First-principles data

r2SCAN+rVV10 run on cubic HfO₂(110) on top of rhombohedral Ga₂O₃(011̄2) finished: ideal work of separation (W_sep) = 2.16 J/m^2, smallest cross-interface atomic separation = 1.88 Å, interface dipole potential step ΔV = -1.00 eV
r2SCAN+rVV10 run on F-43m InAs(110) on Pm-3m CsPbF3(110) finished: ideal work of separation (W_sep) = 0.56 J/m^2, smallest cross-interface atomic separation = 2.16 Å, interface dipole potential step ΔV = 1.35 eV
r2SCAN+rVV10 run on orthorhombic AuSn₄(001) on top of rhombohedral Bi₂Te₃(0001) (remark: this method failed a lab check: work of separation) finished: ideal work of separation (W_sep) = 0.38 J/m^2
r2SCAN+rVV10 run on Fm-3m Al(110) on R-3c AlF3(10-14) (remark: this method failed a lab check: work of separation) finished: ideal work of separation (W_sep) = 0.59 J/m^2
r2SCAN+rVV10 run on half-Heusler NbFeSb(110) on top of hexagonal Si₃N₄(112̄0) finished: ideal work of separation (W_sep) = 2.23 J/m^2, smallest cross-interface atomic separation = 1.88 Å, interface dipole potential step ΔV = -3.38 eV
r2SCAN+rVV10 run on cubic ScPt(110) on top of cubic GaP(110) (remark: this method failed a lab check: work of separation) finished: ideal work of separation (W_sep) = 1.77 J/m^2
r2SCAN+rVV10 run on TiO₂(101) [I4₁/amd] on top of cubic PbSe(110) finished: ideal work of separation (W_sep) = 0.40 J/m^2, smallest cross-interface atomic separation = 2.53 Å, interface dipole potential step ΔV = 0.53 eV
r2SCAN+rVV10 run on cubic MnSe(100) on top of tetragonal CdZnTe₂(100) [zincblende (110)] finished: ideal work of separation (W_sep) = 0.30 J/m^2, smallest cross-interface atomic separation = 2.94 Å, interface dipole potential step ΔV = -0.13 eV
r2SCAN+rVV10 run on cubic ZnSe₂(110) on top of cubic Gd₂O₃(110) finished: ideal work of separation (W_sep) = 0.80 J/m^2, smallest cross-interface atomic separation = 1.85 Å, interface dipole potential step ΔV = 1.65 eV
r2SCAN+rVV10 run on bcc Ta(110) on top of zinc-blende AlSb(110) (remark: this method failed a lab check: work of separation) finished: ideal work of separation (W_sep) = 2.50 J/m^2
r2SCAN+rVV10 run on R-3m Sb(0001) on C2/m Sb2AsS2(20-1) (remark: this method failed a lab check: work of separation) finished: ideal work of separation (W_sep) = 0.37 J/m^2
r2SCAN+rVV10 run on cubic SrHg(100) on top of wurtzite-stannite Cu₂MgSiSe₄(010) (remark: this method failed a lab check: work of separation) finished: ideal work of separation (W_sep) = 1.24 J/m^2